DFT results

Al2Mg2S5 (P-3m1) by r2SCAN → volume 20.3 A^3/atom
MnCu2SiS4 (I-4) by r2SCAN → volume 18.4 A^3/atom